Crystal & Space group & Functional & Modulus of rigidity [GPa] & E [GPa] & ν & Theoretical density [g cm⁻³] & K [GPa] & Universal elastic anisotropy (A$_U$) \\
\hline
monoclinic Sc$_6$Ge$_2$SbSe$_3$ & C2/m, #12 & r²SCAN & 51.2 & 126 & 0.23 & 4.95 & 78.3 & 0.32 \\
monoclinic Cu$_2$CoLa$_8$ & C2/m, #12 & r²SCAN & 12.9 & 34.3 & 0.33 & 6.66 & 33.3 & 1.4 \\
tetragonal RhNi$_2$YB & P4/mmm, #123 & r²SCAN & 34.4 & 96.7 & 0.40 & 7.96 & 169 & 4.5 \\
SrIr2InSn & P4/nmm & r²SCAN & 36.6 & 99.1 & 0.35 & 10.6 & 111 & 0.16 \\